ScInSi2O7 [C2] | PBE | harmonic mean of the directional hole effective masses 2.574 m₀
NaLaZrTiO6 [P2/m, monoclinic] | PW91 (remark: doubtful) | harmonic mean of the directional hole effective masses 1.569 m₀
ordered Mg0.5Zn0.5Cl2 [C2/m, monoclinic], nanosheet, 1L nanosheet | PBEsol+D3 (remark: doubtful) | harmonic mean of the directional hole effective masses 1.127 m₀
YScTa2O8 [P2, monoclinic] | PBEsol (remark: doubtful) | harmonic mean of the directional hole effective masses 2.861 m₀
Bi2Sb2SeTe5 [Pm, monoclinic], nanosheet, N = 3 layers | r2SCAN+D3(BJ) | harmonic mean of the directional hole effective masses 0.839 m₀
BiBr3 [C2/m] | r2SCAN+D3(BJ) (remark: doubtful) | harmonic mean of the directional hole effective masses 2.791 m₀
InAl5N6 [C2/m, monoclinic] | PBE (remark: doubtful) | harmonic mean of the directional hole effective masses 1.022 m₀
ilmenite-type KSbO3 | PBEsol (remark: doubtful) | harmonic mean of the directional hole effective masses 3.771 m₀
BiScSb2Se2Te4 [Pm, monoclinic] | TASK | harmonic mean of the directional hole effective masses 0.477 m₀
Cd8SSeTe6 [Pmm2] | AM05 | harmonic mean of the directional hole effective masses 0.145 m₀
kawazulite (Bi2Te2Se), nanosheet, N = 3 layers | r2SCAN | harmonic mean of the directional hole effective masses 1.158 m₀
Mg4Sn2SiGeN8 [P1] | PBE (remark: doubtful) | harmonic mean of the directional hole effective masses 0.662 m₀